antiperovskite Ti3InC (Pm-3m) was studied in DFT (PBE), where its calculated band gap equals 0.0 eV.
RbNaPb$_{2}$Se$_{3}$ (No. 5) was studied in HSE06 hybrid DFT, where its calculated band gap equals 2.0 eV.
Within r²SCAN+U, MnTi$_{2}$O$_{4}$ (No. 76) is found to have a calculated band gap of 1.2 eV.
Within HSE06 hybrid DFT, gallium vanadate (No. 227) is found to have a calculated band gap of 4.6 eV.
KCuAsO$_{4}$ (No. 82) was studied in HSE06 hybrid DFT, where its calculated band gap equals 3.7 eV.
Ra$_{2}$SnCl$_{6}$ (No. 157) was studied in DD-r²SCANH with spin-orbit coupling, where its calculated band gap equals 5.6 eV.
Within HSE06 hybrid DFT, AgNiF$_{4}$ (No. 14) is found to have a calculated band gap of 2.4 eV.
Mo$_{3}$TeSe$_{3}$ (No. 148) was studied in r²SCAN+rVV10, where its calculated band gap equals 0.0 eV.